cubic Si(111) covered by trigonal Pr₂O₃(0001); r2SCAN+rVV10 with HSE06 band edges (remark: 4f levels left out); band offset VBM(Pr₂O₃) − VBM(Si): -3.50 eV; band offset CBM(Pr₂O₃) − CBM(Si): 0.584 eV [experiment: the interface of Si with Pr2O3: valence band offset = 1.1 eV (Si's edge is the higher, film, XPS), conduction band offset = 1.1 eV (Pr2O3's edge is the higher)]
fcc Pt(111) on top of orthorhombic ThS₂(001); r2SCAN+rVV10 (remark: this method failed a lab check: work of separation); work of separation W_sep: 2.16 J m-2
bcc Na(110) on top of monoclinic Zn₂V₂O₇(111); r2SCAN+rVV10; minimum distance across the interface d_min: 2.20 Å; interface dipole Δ: -2.74 eV
bcc Cs(110) on top of 1T'-MoTe₂(001); r2SCAN+rVV10; work of separation W_sep: 0.773 J m-2; minimum distance across the interface d_min: 3.60 Å; contact potential: -2.63 eV
orthorhombic AlInN₂(010) [wurtzite (10-10)] covered by cubic BaO(100), lattice match 2; r2SCAN+rVV10 with HSE06 band edges; band offset VBM(BaO) − VBM(AlInN₂): -0.371 eV; band offset CBM(BaO) − CBM(AlInN₂): 0.341 eV
cubic GaSb(111)A covered by rhombohedral NiTiO₃(0001); r2SCAN+rVV10 with HSE06 band edges; band offset VBM(NiTiO₃) − VBM(GaSb): -3.09 eV; band offset CBM(NiTiO₃) − CBM(GaSb): 0.459 eV
cubic ZrN(100) on top of ferroelectric orthorhombic ZrO₂(100); r2SCAN+rVV10 (remark: this method failed a lab check: work of separation); work of separation W_sep: 2.04 J m-2
P63/mmc Mg(0001) on Fd-3m La2Hf2O7(110); r2SCAN+rVV10 with HSE06 band edges (remark: this method failed a lab check: a barrier's change between two metals on one substrate); Schottky barrier to the conduction band: 1.20 eV; Schottky barrier to the valence band: 4.70 eV
rhombohedral KErTe₂(0001) covered by tetragonal SnO(001); r2SCAN+rVV10 with HSE06 band edges (remark: 4f levels left out); band offset VBM(SnO) − VBM(KErTe₂): -0.730 eV; band offset CBM(SnO) − CBM(KErTe₂): -2.13 eV
Al₀.₁₂₅Ga₀.₈₇₅As/GaAs₀.₉₃₇₅P₀.₀₆₂₅ interface, (001) orientation, at the in-plane lattice constant of GaAs; HSE06 + spin-orbit coupling; band offset CBM(GaAs₀.₉₃₇₅P₀.₀₆₂₅) − CBM(Al₀.₁₂₅Ga₀.₈₇₅As): -0.0352 eV; band offset VBM(Al₀.₁₂₅Ga₀.₈₇₅As) − VBM(GaAs₀.₉₃₇₅P₀.₀₆₂₅): -0.0495 eV; computed band gap E_g of Al₀.₁₂₅Ga₀.₈₇₅As: 1.44 eV; computed band gap E_g of GaAs₀.₉₃₇₅P₀.₀₆₂₅: 1.35 eV
F-43m LiZnN(110) on P42/mnm SnO2(110); r2SCAN+rVV10 with HSE06 band edges; band offset VBM(LiZnN) − VBM(SnO₂): 2.84 eV; band offset CBM(LiZnN) − CBM(SnO₂): 1.89 eV
TiN(001) coating on HfO₂(100) (polar orthorhombic hafnia structure); r2SCAN+rVV10; interface distance d_int: 1.84 Å
orthorhombic IrGe(001)/trigonal La₂O₃(01-11); r2SCAN+rVV10 with HSE06 band edges (remark: this method failed a lab check: a barrier's change between two metals on one substrate); Schottky barrier to the conduction band: 2.15 eV; Schottky barrier to the valence band: 3.13 eV
Fm-3m ZrO2(110) on Fd-3m MgRh2O4(110); r2SCAN+rVV10; work of separation W_sep: 2.30 J m-2; minimum distance across the interface d_min: 1.96 Å; interface dipole Δ: -1.51 eV
Cd₀.₁₈₇₅Zn₀.₈₁₂₅O/Cd₀.₂₅Zn₀.₇₅O interface, (0001) orientation, at the in-plane lattice constant of Cd₀.₁₈₇₅Zn₀.₈₁₂₅O; HSE06 + spin-orbit coupling; band offset CBM(Cd₀.₂₅Zn₀.₇₅O) − CBM(Cd₀.₁₈₇₅Zn₀.₈₁₂₅O): -0.0862 eV; computed band gap E_g of Cd₀.₁₈₇₅Zn₀.₈₁₂₅O: 1.96 eV; computed band gap E_g of Cd₀.₂₅Zn₀.₇₅O: 1.90 eV
perovskite KMgH₃(110) on top of orthorhombic LaInO₃(100); r2SCAN+rVV10; work of separation W_sep: 2.03 J m-2; minimum distance across the interface d_min: 1.93 Å; interface dipole Δ: -0.148 eV
cubic VN(100) on top of tetragonal ZrS(001); r2SCAN+rVV10; work of separation W_sep: 0.712 J m-2; minimum distance across the interface d_min: 2.80 Å; contact potential: 0.431 eV
1L-HfS₂/1L-PtS₂; r2SCAN+rVV10 with HSE06 band edges (remark: this method failed a lab check: barrier for holes); band offset VBM(PtS₂) − VBM(HfS₂): -0.0332 eV
R3m MoS2(0001) on Pnma SrCaGe(001); r2SCAN+rVV10 with HSE06 band edges; band offset VBM(MoS₂) − VBM(SrCaGe): -0.923 eV; band offset CBM(MoS₂) − CBM(SrCaGe): -0.369 eV
orthorhombic Al₂TiO₅(011) covered by hexagonal CdS(11-20); r2SCAN+rVV10 with HSE06 band edges; band offset VBM(CdS) − VBM(Al₂TiO₅): 1.91 eV; band offset CBM(CdS) − CBM(Al₂TiO₅): -0.618 eV
Y₄HfN₅ (space group I4, no. 79); r²SCAN; modulus of elasticity in shear: 138 GPa; Young modulus: 331 GPa
fcc Ag(110) on top of Heusler Co₂MnSn(110); r2SCAN+rVV10; work of separation W_sep: 2.39 J m-2; minimum distance across the interface d_min: 2.59 Å; contact potential: -0.411 eV
orthorhombic YF₃(010) on top of zinc-blende AlSb(110); r2SCAN+rVV10; work of separation W_sep: 0.473 J m-2; minimum distance across the interface d_min: 1.79 Å; interface dipole Δ: -1.32 eV
β-Ga₂O₃/β-Al₀.₂₅In₀.₂₅Ga₁.₅O₃ interface, (010) orientation, at the in-plane lattice constant of β-Al₀.₅Ga₁.₅O₃; a dielectric-dependent hybrid + spin-orbit coupling; band offset CBM(β-Al₀.₂₅In₀.₂₅Ga₁.₅O₃) − CBM(β-Ga₂O₃): -0.0284 eV; computed band gap E_g of β-Ga₂O₃: 5.16 eV; computed band gap E_g of β-Al₀.₂₅In₀.₂₅Ga₁.₅O₃: 5.06 eV
Fm-3m CaF2(110) on Fd-3m La2Hf2O7(110); r2SCAN+rVV10 with HSE06 band edges; band offset VBM(CaF₂) − VBM(La₂Hf₂O₇): -2.38 eV; band offset CBM(CaF₂) − CBM(La₂Hf₂O₇): 1.21 eV
orthorhombic GeS(001) on top of ferroelectric orthorhombic HfO₂(100); r2SCAN+rVV10; work of separation W_sep: 0.439 J m-2; minimum distance across the interface d_min: 2.75 Å; interface dipole Δ: -0.781 eV
cubic SrTiO₃(100) covered by cubic K₂Se(111); r2SCAN+rVV10 with HSE06 band edges; band offset VBM(K₂Se) − VBM(SrTiO₃): 1.74 eV; band offset CBM(K₂Se) − CBM(SrTiO₃): 1.37 eV
Ni(111) coating on Y₂SiO₅(−111) (X2 oxyorthosilicate type); r2SCAN+rVV10 (remark: this method failed a lab check: a work of adhesion's change between two substrates); work of separation W_sep: 1.21 J m-2; work of adhesion (limited to the metal's work of cohesion): 1.21 J m-2; equilibrium wetting angle θ_eq: 121 °
cubic SrPd₂(100) on top of rhombohedral NaLuS₂(10-14); r2SCAN+rVV10 (remark: this method failed a lab check: work of separation); work of separation W_sep: 1.13 J m-2
CoSi2 on GaAs(110); r2SCAN with HSE06 band edges (remark: this method failed a lab check: a barrier's change between two contacts on one III–V crystal; this method failed a lab check: a barrier's change between two nitrides or other such compounds on Si or Ge); Schottky barrier to the conduction band: 0.626 eV; Schottky barrier to the valence band: 0.599 eV
GaAs/In₀.₅Al₀.₂₅Ga₀.₂₅P interface, (001) orientation, at the in-plane lattice constant of AlP₀.₇₅Sb₀.₂₅; HSE06 + spin-orbit coupling; band offset CBM(In₀.₅Al₀.₂₅Ga₀.₂₅P) − CBM(GaAs): 0.292 eV; band offset VBM(GaAs) − VBM(In₀.₅Al₀.₂₅Ga₀.₂₅P): 0.599 eV; computed band gap E_g of GaAs: 1.32 eV; computed band gap E_g of In₀.₅Al₀.₂₅Ga₀.₂₅P: 2.21 eV
cubic Mo₃Si(111)/rhombohedral Bi₂Se₃(0001); r2SCAN+rVV10 with HSE06 band edges (remark: this method failed a lab check: a barrier's change between two metals on one substrate); Schottky barrier to the valence band: 0.848 eV